Calculations on trigonal Pt3Ni5Si4 (space group P3m1, #156) ((10-10)-plane biaxial strain: +0.75%) with GGA-PBEsol yield a cell parameter along the c axis of 11.25 Å, a calculated density of 11.09 g/cc, a mean nearest-neighbour (NN) spacing of 2.336 Å, a shortest bond length from Si to its first coordination sphere of 2.248 Å, a maximum first-shell bond length around silicon of 2.977 Å and a lattice strain Δd/d0 of the (10-10) planes of -0.797 %. With GGA-PBE, we obtain for rhombohedral GaAl (space group R-3m, #166) (remark: doubtful) a cell parameter along the c axis of 13.80 Å. With GGA-PBE, we obtain for tetragonal GdCuSb2 (space group P4/nmm, #129) ((100)-plane biaxial strain: -1.5%) a cell parameter along the c axis of 9.799 Å, a calculated density of 8.395 g/cc, a mean nearest-neighbour (NN) spacing of 2.889 Å, a shortest bond length from Gd to its first coordination sphere of 3.182 Å, a maximum first-shell bond length around gadolinium of 3.296 Å and a lattice strain Δd/d0 of the (100) planes of 1.335 %. With GGA-PBEsol, we obtain for tetragonal LiAsCr4O8 (space group I-4m2, #119) ((001)-plane biaxial strain: -1%) a cell parameter along the c axis of 8.281 Å, a calculated density of 4.800 g/cc, a mean nearest-neighbour (NN) spacing of 1.972 Å, a shortest bond length from Li to its first coordination sphere of 1.972 Å, a maximum first-shell bond length around lithium of 1.972 Å and a lattice strain Δd/d0 of the (001) planes of 1.368 %.